compound; space group; system; theory; remark; result
α-Al2O3; R-3c; Zn on Al's site next to a vacancy of O, charge +2, spin 1/2, about C1 symmetry, nucleus: O with 3 Al at 1.85 to 1.99 Å and 1 Zn at 1.90 Å, 3.87 Å from the atom with the most spin, mean of 2 alike; r2SCAN on HSE06 geometries; in a test radical the isotropic part was over 25% off the all-electron value; "isotropic ¹⁷O hyperfine coupling a -30.4 MHz; axial ¹⁷O hyperfine coupling b (A∥ = a + 2b) -28.3 MHz"
baddeleyite-type hafnia; -; Hᵢ-Ta(Hf) associate, charge -1, spin 1/2, about C1 symmetry, nucleus: O with 2 Hf at 2.01 to 2.09 Å, 1 Ta at 2.09 Å and 1 H at 2.14 Å, 2.09 Å from the atom with the most spin; r2SCAN on HSE06 geometries; in a test radical the isotropic part was over 25% off the all-electron value; "isotropic ¹⁷O hyperfine coupling a -1.71 MHz; axial ¹⁷O hyperfine coupling b (A∥ = a + 2b) -3.70 MHz"
monoclinic zirconium dioxide; -; Nb(Zr)-Ge(Zr) associate, charge -2, spin 1/2, about C1 symmetry, nucleus: O with 1 Ge at 2.02 Å, 1 Zr at 2.05 Å and 1 Nb at 2.06 Å, 2.06 Å from the atom with the most spin; DD-PBE0 on HSE06 geometries; -; "isotropic ¹⁷O hyperfine coupling a 3.64 MHz; axial ¹⁷O hyperfine coupling b (A∥ = a + 2b) -3.82 MHz; quadrupole coupling eQVzz/h of ¹⁷O 2.28 MHz; net spin on the atom (in its Voronoi cell) 0.035 electrons"